Calculated properties

With r2SCAN+rVV10, we obtain for RbTeS₃ in P1̄ a volume of 29.2 Å³/atom.
Calculations on Ni₈Si₂As in C2/m with r2SCAN yield an As 4p orbital occupancy per atom of 3.8 and a DOS-weighted average of E − E_F over occupied As 4p states of -5.47 eV.
With r2SCAN, we obtain for LiPt in P6̄m2 an imaginary dielectric function ε_2 (interband only) at 3 eV of 4.5 and an imaginary dielectric function ε_2 (interband only) at 5 eV of 6.3.
Calculations on La₃ZnN in P4/mbm with r2SCAN+rVV10 yield a magnitude of the N quadrupole coupling constant of 0.165 MHz and a max. NQR freq. (N) of 0.124 MHz.